{"compound": "CuAgGa2Br8", "space_group": "C2", "method": "PBEsol+D3(BJ)", "electron effective mass m* [mₑ]": 0.34}
{"compound": "tetragonal Rb2GeF2Cl4", "space_group": "I4/mmm", "method": "HSE06", "electron effective mass m* [mₑ]": 0.66}
{"compound": "tetragonal Au2BaTe2", "space_group": "I4/mmm", "method": "r²SCAN", "electron effective mass m* [mₑ]": 0.19}
{"compound": "K3Ta2AsO9", "space_group": "P-3m1", "method": "BLYP", "electron effective mass m* [mₑ]": 0.49}
{"compound": "monoclinic SnSi4O9", "space_group": "C2", "method": "GGA-PBEsol", "remark": "doubtful", "electron effective mass m* [mₑ]": 1.54}
{"compound": "tetragonal Al4NAs2P", "space_group": "I-4", "method": "GGA-PBEsol", "electron effective mass m* [mₑ]": 0.21}
{"compound": "rhombohedral Zn6SeTe5", "space_group": "R3", "method": "PBEsol+D3(BJ)", "electron effective mass m* [mₑ]": 0.09}
{"compound": "trigonal Al2Ca2S2Se3", "space_group": "P-3m1", "method": "r2SCAN+D3(BJ)", "electron effective mass m* [mₑ]": 0.24}
{"compound": "rhombohedral ZnCd2BeS4", "space_group": "R3m", "method": "MGGAC", "electron effective mass m* [mₑ]": 0.26}
{"compound": "rhombohedral ordered SnS1.75Se0.25", "space_group": "R3m", "method": "MGGAC", "electron effective mass m* [mₑ]": 0.43}
{"compound": "rhombohedral CoScH6", "space_group": "R-3m", "method": "GAM", "remark": "doubtful: the gap is so narrow that the bands may be inverted", "electron effective mass m* [mₑ]": 0.84}
{"compound": "BeCd4SSe4", "space_group": "R3m", "method": "r²SCAN", "electron effective mass m* [mₑ]": 0.13}
{"compound": "monoclinic Zr3Cd2O8", "space_group": "C2/m", "method": "HSE06", "electron effective mass m* [mₑ]": 0.48}
{"compound": "monoclinic ordered Mg0.25Cd0.5Zn0.25O", "space_group": "Cm", "method": "GGA-PBEsol", "electron effective mass m* [mₑ]": 0.11}
{"compound": "cubic Sr2Ge", "space_group": "Fm-3m", "method": "MGGAC", "electron effective mass m* [mₑ]": 0.56}
{"compound": "trigonal Mg2CaSe3", "space_group": "P-3m1", "method": "r²SCAN", "electron effective mass m* [mₑ]": 0.42}